H-covered Si(001)-2×1, band of the Si-H stretch of SiH bonded to three Si (one mode per cell) at the reacting site after the step BH3(g) + H* → BH2* + H2(g) (at a surface Ge atom next to Si), 2.4 nm² cell by r²SCAN+rVV10 (remark: not checked against measurements; this method's intensities are noisy on Si and Ge, and weak ones by twofold or more; the product may have lower forms) → IR intensity per cell with the field normal to the surface 11 km/mol
α-cristobalite SiO2(101) with 4.9 NH2 per nm², band of the C-H stretch of CH2 bonded to C and N (mixed with the antisymmetric C-H stretch of CH3 bonded to C; the higher in wavenumber of 2 such; one mode per cell) at the reacting site after the step N-H* + Hf(NEtMe)4 → N-Hf(NEtMe)3* + HNEtMe, 1.6 nm² cell by rev-vdW-DF2 (remark: not checked against measurements; one of several forms of this termination; the product may have lower forms) → IR intensity per cell with the field normal to the surface 2.9 km/mol
hydroxylated (-111) surface of monoclinic HfO2 with 2.3 terminal OH/nm² and 2.3 bridging OH/nm², band of the bend of OH bonded to two Hf (the higher in wavenumber of 2 such; one mode per cell) at the reacting site before the step OH* + aniline → NHPh* + H2O, slab model with a cell area of 1.3 nm² by rev-vdW-DF2 (remark: not checked against measurements) → IR intensity per cell with the field normal to the surface 0.2 km/mol
β-Si3N4(0001) with 6.0 NH2 and 6.0 NH per nm², band of the Si-N stretch of NH2 bonded to Si (mixed with the motion of the slab's own bonds; one mode per cell) at the reacting site before the step N-H* + SiMe3Cl → N-SiMe3* + HCl, 1.5 nm² cell by DFT-PBEsol (remark: not checked against measurements) → IR intensity per cell with the field normal to the surface 18 km/mol
amorphous Al2O3 with 7.2 OH per nm², band of the bend of OH bonded to two Al (the 2nd highest in wavenumber of 6 such; one mode per cell), 1.1 nm² cell by DFT-PBEsol (remark: not checked against measurements; one small patch, and a learned potential made the glass) → IR intensity per cell with the field normal to the surface 11 km/mol